| Compound | Space group | System | Functional | Phonon frequency at 50% of cumulative κ_lat (grain size 100 nm) [1/cm] | Phonon frequency at 90% of cumulative κ_lat (grain size 100 nm) [1/cm] |
|---|---|---|---|---|---|
| cuspidine (Ca₄Si₂O₇F₂) | - | for T = 300 K | DFT-r2SCAN | 63 | 357 |
| orthorhombic BaB₄Se₇ | Pmn2₁, orthorhombic | for T = 600 K | DFT-r2SCAN | 70 | 194 |
| rhombohedral MgTe₆O₁₃ | R3̄, rhombohedral | for T = 600 K | DFT-r2SCAN | 35 | 212 |
| monoclinic chromium(III) tetraphosphate | P2₁/c, monoclinic | for T = 600 K | r²SCAN+U | 70 | 344 |
| tetragonal intermetallic Nb₂Co₂GaBi | I4̄2d, tetragonal | for T = 300 K | DFT-r2SCAN | 84 | 180 |
| hexagonal samarium iron aluminum sulfide (Sm₃FeAlS₇) | P6₃, hexagonal | for T = 300 K | DFT-r2SCAN | 40 | 178 |
| triclinic lithium cadmium borate | P1̄, triclinic | for T = 300 K | DFT-r2SCAN | 59 | 236 |
| monoclinic SrMg₃(P₂O₇)₂ | P2₁/c, monoclinic | for T = 300 K | DFT-r2SCAN | 76 | 227 |
| monoclinic wolframite-type cupric tungstate | - | for T = 600 K | DFT-r2SCAN | 83 | 441 |
| monoclinic NiBSe₃ | C2/m, monoclinic | for T = 600 K | r²SCAN+rVV10 | 68 | 140 |
| 21H-carborundum | - | for T = 300 K | DFT-r2SCAN | 298 | 458 |
| hexagonal barium strontium iodide (Ba₂SrI₆) | P6̄2m, hexagonal | for T = 300 K | r²SCAN+rVV10 | 34 | 88 |